## aqueous cleavage of the Si-H bond of Si(OSiH3)(SiH3)2-H (a cluster model of silicon's native oxide) by F⁻, 3 further explicit waters, etchant at 1 mol/L, associative path
LC-ωPBE-D3(BJ)/SMD//B3LYP-D4 results
remark: this method missed its lab check
Gibbs energy of the reactant complex relative to the separated reactants (25 °C): 24.7 kJ/mol
Gibbs energy of the intermediate relative to the separated reactants (adduct, 25 °C): 33.9 kJ/mol
Gibbs energy of the second transition state relative to the separated reactants (Si-H breaks and H transfer, 25 °C): 93.5 kJ/mol
Gibbs energy of the product complex relative to the separated reactants (25 °C): -31.8 kJ/mol

## O_i near the Al2O3/GaN(0001) interface, 3.1 Å into the amorphous Al2O3 from interface 1, the Ga face, (0001), of GaN against Al2O3, bonded to 2 Al + 1 O at charge 0, bonded to 3 Al at charge -2
TASK results
remark: one site in one model; the same calculation in HSE06 missed its lab check
effective correlation energy U (charge -1): -0.30 eV

## alpha-quartz SiO2, v(O)–As(Si) center, net spin 0 μB at charge +1 and 1 μB at charge 0, in a metastable form at charge 0
DD-r²SCAN results
remark: one vibration describes it poorly; from an extrapolated curve; such values missed their lab check
Huang Rhys factor (charge 0, from the geometry of charge +1): 230

## decomposition of surface-bound CCHO to surface-bound CCO and hydrogen adatom on Ru(10-15)
optB88-vdW//rev-vdW-DF2 results
remark: not checked against measurements
reaction energy (each species adsorbed separately): 0.14 eV

## amorphous-phase InGaZnO4, Ga atom (bonded to 4 O; 3.61 Å from the defect) at interstitial H (charge -1; as a hydroxyl; nearest metals Ga at 2.5 Å, In at 2.7 Å, In at 2.9 Å, In at 2.9 Å and Zn at 3.0 Å)
r2SCAN results
remark: such values missed their lab check; a learned potential made the glass; it may ionize in a larger cell; metals trap two of the electrons, and in HSE06 such forms are almost never as stable as charge +1; includes a lasting rearrangement of the glass
quadrupole coupling C_Q of ⁷¹Ga: 25.5 MHz
field-gradient asymmetry η: 0.80

## AlH(CH3)2Cl* + TaCl4* → Al(CH3)2Cl* + TaHCl4* step on the (110) surface of Al3Ta with Al termination
harmonic transition-state theory on rev-vdW-DF2 results
remark: this method missed its lab check on barriers; the barrier may be too low, as DFT didn't follow the whole path; a much lower path may exist
log10 of the backward rate constant in s⁻¹ (300 °C, per site at unit coverages): 1.2

## unsupported (101) slab of rutile TiO2 (space group P42/mnm) containing 6 cation layers, 2×1 cell, with 2 × (O added as a peroxide) on each face per 50 Å² cell
one-shot HSE06 on r²SCAN+rVV10 orbitals and geometries results
remark: not checked against measurements; one-shot gaps come out too wide in this compound; the k-mesh can miss a band edge
electron affinity (from the bulk band edge, mean of both faces): 4.25 eV

## tetragonal (P42/nmc) ZrO2:Gd with Gd at a cation-site fraction of 6.25% and compensating V_O at an O-site fraction of 1.56%, clamped to the polar phase's (001) plane at 0% biaxial strain, in its own lowest orientation, one quasi-random Zr30Gd2O63 cell
r²SCAN+rVV10 results
remark: not checked against measurements
mean optical permittivity: 5.02